First-principles data

Q: What does r²SCAN shifted to the HSE06 gap give for BaHfF<sub>6</sub> (barium hafnium fluoride) in Cmme, No. 67?
A: The static refractive index n(0) is 1.54, the clamped-ion dielectric permittivity ε(∞) is 2.37, the n at 589 nm is 1.55, the long-wavelength Δn is 0.017, the Δn(589 nm) is 0.018 and the V<sub>d</sub> is 94.

Q: What does r²SCAN+U shifted to the HSE06 gap give for Na2CoF4 in Pbam?
A: The static refractive index n(0) is 1.42, the clamped-ion dielectric permittivity ε(∞) is 2.02, the n at 589 nm is 1.43, the long-wavelength Δn is 0.012, the Δn(589 nm) is 0.013 and the V<sub>d</sub> is 79.

Q: What does r²SCAN shifted to the HSE06 gap give for Pb<sub>2</sub>TiO<sub>4</sub> (lead titanium oxide) in Pnma, No. 62?
A: The static refractive index n(0) is 2.19, the clamped-ion dielectric permittivity ε(∞) is 4.80, the n at 589 nm is 2.28, the long-wavelength Δn is 0.072, the Δn(589 nm) is 0.081 and the V<sub>d</sub> is 19.

Task: estimate the r²SCAN shifted to the HSE06 gap result for AgReF<sub>6</sub> (silver rhenium fluoride) in R-3, No. 148.
Answer: static refractive index n(0) 1.76, clamped-ion dielectric permittivity ε(∞) 3.10, n at 589 nm 1.06, long-wavelength Δn 0.202, Δn(589 nm) 0.586 and lowest photon energy with direct absorption coefficient α<sub>dir</sub> ≥ 1 μm⁻¹ 1.78 eV

Q: What does r²SCAN shifted to the HSE06 gap give for ordered Ba<sub>0.5</sub>Sr<sub>0.5</sub>AgSeF in P4mm, No. 99?
A: The static refractive index n(0) is 2.30, the clamped-ion dielectric permittivity ε(∞) is 5.27, the n at 589 nm is 2.52, the long-wavelength Δn is 0.030, the Δn(589 nm) is 0.157 and the lowest photon energy with direct absorption coefficient α<sub>dir</sub> ≥ 1 μm⁻¹ is 2.16 eV.

Q: What does r²SCAN+rVV10 shifted to the HSE06 gap give for InSiAs in Imm2, No. 44?
A: The static refractive index n(0) is 3.42, the clamped-ion dielectric permittivity ε(∞) is 11.7, the n at 589 nm is 4.30, the long-wavelength Δn is 0.201, the Δn(589 nm) is 0.532 and the lowest photon energy with direct absorption coefficient α<sub>dir</sub> ≥ 1 μm⁻¹ is 1.53 eV.

Task: estimate the r²SCAN+rVV10 shifted to the HSE06 gap result for C<sub>2</sub>H<sub>12</sub>Cl<sub>4</sub>N<sub>6</sub>Zn in P-1, No. 2.
Answer: static refractive index n(0) 1.64, clamped-ion dielectric permittivity ε(∞) 2.70, n at 589 nm 1.66, long-wavelength Δn 0.079, Δn(589 nm) 0.083 and V<sub>d</sub> 46

Task: estimate the r²SCAN+U shifted to the HSE06 gap result for Na2Ni3Cl8 in R-3m.
Answer: static refractive index n(0) 1.77, clamped-ion dielectric permittivity ε(∞) 3.15, n at 589 nm 1.81, long-wavelength Δn 0.030, Δn(589 nm) 0.034 and V<sub>d</sub> 34

Task: estimate the r²SCAN+U shifted to the HSE06 gap result for CrTa<sub>2</sub>O<sub>6</sub> (chromium tantalum oxide) in P-1, No. 2.
Answer: static refractive index n(0) 2.77, clamped-ion dielectric permittivity ε(∞) 7.65, n at 589 nm 1.77, long-wavelength Δn 0.414, Δn(589 nm) 1.580 and lowest photon energy with direct absorption coefficient α<sub>dir</sub> ≥ 1 μm⁻¹ 1.28 eV

Q: What does r²SCAN+rVV10 shifted to the HSE06 gap give for CaGeSe<sub>2</sub> in Pmn2<sub>1</sub>, No. 31?
A: The static refractive index n(0) is 3.35, the clamped-ion dielectric permittivity ε(∞) is 11.2, the n at 589 nm is 3.95, the long-wavelength Δn is 0.541, the Δn(589 nm) is 0.987 and the lowest photon energy with direct absorption coefficient α<sub>dir</sub> ≥ 1 μm⁻¹ is 1.41 eV.

Task: estimate the r²SCAN+rVV10 shifted to the HSE06 gap result for NaPb<sub>2</sub>AcS<sub>4</sub> (sodium lead actinium sulfide) in I4/mmm, No. 139.
Answer: static refractive index n(0) 2.99, clamped-ion dielectric permittivity ε(∞) 8.92, n at 589 nm 3.59, long-wavelength Δn 0.031, Δn(589 nm) 0.003 and lowest photon energy with direct absorption coefficient α<sub>dir</sub> ≥ 1 μm⁻¹ 1.50 eV

Task: estimate the r²SCAN shifted to the HSE06 gap result for SrPdO<sub>3</sub> (strontium palladium oxide) in P6<sub>3</sub>mc, No. 186.
Answer: static refractive index n(0) 2.30, clamped-ion dielectric permittivity ε(∞) 5.29, n at 589 nm 2.42, long-wavelength Δn 0.294, Δn(589 nm) 0.324 and V<sub>d</sub> 15